Computed values

compound & space group & case & method & result \\
\hline
thiourea (CH$_4$N$_2$S) phase VI & - & at 1.5 GPa & r²SCAN+D3(BJ) & longest N bond length in the first coordination shell 1.019 Å; relative change in volume ΔV/V$_0$ -8.412 % \\
C26H8F4N4S2 & P21/c & at 0.5 GPa & HSE06+D3 & longest N bond length in the first coordination shell 1.156 Å; relative change in volume ΔV/V$_0$ -4.163 % \\
C4H4GaI3N2 & P-1 & - & r²SCAN+D3(BJ) & longest N bond length in the first coordination shell 1.338 Å \\
C16H4Cl4N4 & P-1 & +0.5% biaxial strain in the (001) plane & r²SCAN+D3(BJ) & longest N bond length in the first coordination shell 1.383 Å; strain perpendicular to the (001) plane -0.774 % \\
orthorhombic Nb$_4$WCr$_3$N$_4$ & Amm2, orthorhombic & +1% uniaxial strain along [100] & r2SCAN & longest N bond length in the first coordination shell 2.338 Å; average Poisson strain -0.266 % \\
orthorhombic Ta$_2$W$_3$N$_5$ & Amm2, orthorhombic & +1% biaxial strain in the (001) plane & r2SCAN & longest N bond length in the first coordination shell 2.241 Å; strain perpendicular to the (001) plane -0.636 % \\
orthorhombic C$_2$N$_2$ & Pbca, orthorhombic & -1% biaxial strain in the (001) plane & HSE06+D3 & longest N bond length in the first coordination shell 1.153 Å \\
triclinic C$_8$H$_{16}$N$_2$O$_8$S$_2$ & P$\bar{1}$, triclinic & at 4 GPa & r²SCAN+D3(BJ) & longest N bond length in the first coordination shell 1.035 Å; relative change in volume ΔV/V$_0$ -11.46 % \\
triclinic C$_{12}$H$_{10}$Cl$_2$HgN$_2$O$_4$ & P$\bar{1}$, triclinic & at 1 GPa & r²SCAN+D3(BJ) & longest N bond length in the first coordination shell 1.336 Å; relative change in volume ΔV/V$_0$ -5.568 % \\
triclinic C$_{50}$H$_{60}$N$_4$S$_2$ & P$\bar{1}$, triclinic & at 2 GPa & r²SCAN+D3(BJ) & longest N bond length in the first coordination shell 1.157 Å \\
triclinic C$_{10}$H$_6$Cl$_2$N$_2$S$_2$ & P$\bar{1}$, triclinic & at 2 GPa & r²SCAN+D3(BJ) & longest N bond length in the first coordination shell 1.373 Å; relative change in volume ΔV/V$_0$ -10.33 % \\
C4H4TlI3N2 & P-1 & -1.5% uniaxial strain along [010] & r²SCAN+D3(BJ) & longest N bond length in the first coordination shell 1.332 Å \\